{"formula": "LiMn2FeO4", "sg": "I-4", "xc": "r²SCAN+U", "formation energy [eV/atom]": -1.95}